[r²SCAN+rVV10] rhombohedral RaSrNI in R-3m, No. 166: formation energy per atom = -1.23 eV atom⁻¹
[DFT (r2SCAN)] tetragonal YCoGa3Ge in I4/mmm, No. 139: formation energy per atom = -0.35 eV atom⁻¹
[DFT (r2SCAN)] MnGaAl2 in I4/mmm: formation energy per atom = -0.18 eV atom⁻¹
[r²SCAN+rVV10] monoclinic Cu2MgSiSeS3 in Cm, No. 8: formation energy per atom = -0.79 eV atom⁻¹
[DFT (r2SCAN)] tetragonal MgZnSi2P4 in I-4, No. 82: formation energy per atom = -0.45 eV atom⁻¹
[DFT (r2SCAN)] hexagonal K6MnS4 in P6_3mc, No. 186: formation energy per atom = -1.32 eV atom⁻¹
[rev-vdW-DF2] rhombohedral Ge5Te6 in R-3m, No. 166: formation energy per atom = -0.08 eV atom⁻¹
[DFT (r2SCAN)] monoclinic Sr3(SeO3)2Cl2 in C2, No. 5: formation energy per atom = -2.26 eV atom⁻¹
[DFT (PBEsol)] MAX-phase Mo2GaC: formation energy per atom = -0.19 eV atom⁻¹
[hybrid DFT (HSE06)] tetragonal ZrGeO4 in I4_1/a, No. 88: formation energy per atom = -2.66 eV atom⁻¹
[DFT (r2SCAN)] trigonal AlIr2O6 in P321, No. 150: formation energy per atom = -1.53 eV atom⁻¹
[DFT (r2SCAN)] hexagonal Zr5Ru19P12 in P-62m, No. 189, no spin: formation energy per atom = -0.89 eV atom⁻¹
[DFT (r2SCAN)] Sc2Ni6B in Fm-3m: formation energy per atom = -0.49 eV atom⁻¹
[DFT (r2SCAN)] orthorhombic CaLa2Ag4Zn2Al5 in Immm, No. 71: formation energy per atom = -0.34 eV atom⁻¹
[r²SCAN+rVV10] tetragonal ZnBe3Te4 in I-42m, No. 121: formation energy per atom = -0.47 eV atom⁻¹
[DFT (r2SCAN)] monoclinic Sr2ZnTeO6 in C2/m, No. 12: formation energy per atom = -2.25 eV atom⁻¹